Computed values

According to ωB97X-D3(BJ), gaseous CBrI3⁻ (doublet, anion of: bromotriiodomethane) has a Hirshfeld charge on C of -0.17 e, a Hirshfeld charge on Br of -0.12 e, a lowest Hirshfeld (stockholder) charge at any one iodine centre of -0.46 e, a highest Hirshfeld charge on any I atom of -0.12 e, a C Hirshfeld spin population of 0.30 and a Br Hirshfeld spin population of 0.06.